First-principles data

Calculations on CrV2O6 (No. 7) with r2SCAN meta-GGA yield a net magnetic moment μ of 0.44 Bohr magnetons per atom.

Calculations on Ga2Ti5N3 (No. 166) with r2SCAN meta-GGA yield a net magnetic moment μ of 0.00 Bohr magnetons per atom.

Calculations on PtSnS (No. 31) with DFT (PBE) yield a net magnetic moment μ of 0.00 Bohr magnetons per atom.

With DFT (PBE), we obtain for Tm2MgS4 thiospinel (remark: 4f moments left out) a net magnetic moment μ of 0.00 Bohr magnetons per atom.